First-principles data

amorphous Si3N4 surface terminated with 4.3 NH2 and 4.3 NH per nm², etch step (*N)Si(OH)3 + H2O(g) → *NH + Si(OH)4(g) (H2O breaking the last Si-N back bond; once the site has reacted with 2 H2O), initial d(Si-O) = 1.62, 1.64, 1.64 Å and d(Si-N) = 1.75 Å at the reacting Si, 1.75 Å bond broken, cell area 1.16 nm² by RPBE//r²SCAN+rVV10 (remark: not checked against measurements; one patch of a glass that a learned potential made; one site of one small amorphous model; the surface is metastable, as it has a lower form) -> binding energy of the reactant to the surface (negative if bound) -0.10 eV
SiO2(101) surface (α-cristobalite) bearing 4.9 OH/nm² as single silanols, reaction O-HfCl3* + iPrOH → O-HfCl2(OiPr)* + HCl (co-reactant's ligand exchange; following O-H* + HfCl4 → O-HfCl3* + HCl; the grafted Hf is bonded to one O and one OH of the surface), in-plane supercell area 1.63 nm² by r²SCAN+rVV10 (remark: not checked against measurements) -> binding energy before reaction (negative if bound) -1.24 eV, overall reaction energy, from separated reactants to separated products 0.01 eV, best-site reaction energy including product desorption, from separated reactants to separated products (best of the sites found) -0.10 eV, energy of the adsorbed products relative to the separated reactants, before desorption -0.35 eV, desorption energy of the volatile product 0.35 eV
dimer-reconstructed Si(100)-(2×1) surface with each dimer atom capped by one I, etch step (*Si)2(*SiI)SiI + I(g) → (*Si)2SiI2 + *SiI• (I• breaking the Si-Si dimer bond), 1.18 nm² slab cell by r²SCAN+rVV10 (remark: not checked against measurements; includes the strain of a crowded layer; without the halogen atom's spin-orbit coupling) -> initial-state adsorption energy E_ads (negative values indicate binding) -0.55 eV
clean GaN(0001) 2x2, Ga adatom model, reaction N2H4(g) → NH2* + NH2* (dissociative adsorption; NH2 goes to the Ga rest atom and NH2 to the Ga adatom) at an adatom and the nearest rest atom (bare Ga and bare Ga), in-plane supercell area 1.05 nm² by HSE06-D3(BJ)//r²SCAN+rVV10 (remark: not checked against measurements) -> binding energy before reaction (negative if bound) -1.90 eV, E(product) − E(separated reactants) -3.86 eV
hydrogen-passivated (2×1) reconstruction of the silicon (001) surface, outside the reaction site, reaction SiH4(g) → SiH3* + H* (dissociative adsorption; SiH3 goes to the Ge atom and H to the Si atom) at the two atoms of one dimer (bare Si and bare Ge), in-plane supercell area 2.36 nm² by rev-vdW-DF2//r²SCAN+rVV10 (remark: not checked against measurements) -> binding energy before reaction (negative if bound) -0.32 eV, E(product) − E(separated reactants) -1.85 eV
otherwise H-covered 4H-SiC(000-1), reaction H(g) + CH3* → CH2* + H2(g) (abstraction by a radical) at a surface C atom, H on an adjacent C, 0.98 nm² surface cell by r²SCAN+rVV10 (remark: not checked against measurements) -> binding energy before reaction (negative if bound) -0.09 eV, overall reaction energy, from separated reactants to separated products -0.45 eV, energy of the adsorbed products relative to the separated reactants, before desorption -0.49 eV, desorption energy of the volatile product 0.05 eV
Ge(110):H (1 H per top Ge), etch step (*Ge)(*GeH)2GeH + MeOH(g) → (*Ge)(*GeH)2Ge(OCH3) + H2(g) (MeOH replacing H), A_cell = 1.36 nm² by HSE06-D3(BJ)//r²SCAN+rVV10 (remark: not checked against measurements) -> binding energy of the reactant to the surface (negative if bound) -0.21 eV, energy of the separated products relative to the separated reactants -0.02 eV, reaction energy before product desorption (relative to isolated reactants) -0.08 eV, E_des of the gaseous product 0.06 eV
amorphous InGaZnO4 with 6.9 OH per nm², reaction O-GaMe2* + H2O → O-GaMe(OH)* + CH4 (co-reactant's ligand exchange; following O-H* + GaMe3 → O-GaMe2* + CH4; the grafted Ga is bonded to two O of the surface), 1.16 nm² cell by rev-vdW-DF2//r²SCAN+rVV10 (remark: not checked against measurements; one patch of a glass that a learned potential made) -> binding energy before reaction (negative if bound) -0.85 eV, best-site reaction energy including product desorption, from separated reactants to separated products (best of the sites found) -1.22 eV
adsorbate-free bixbyite In2O3(111), etch step CH3F(g) → CH3 (on 1 O) + F (on 2 In) (CH3F breaking its C-F bond), A_cell = 1.78 nm² by r²SCAN+rVV10 (remark: not checked against measurements) -> binding energy of the reactant to the surface (negative if bound) -0.68 eV, energy change on forming the product from the separated reactants -2.20 eV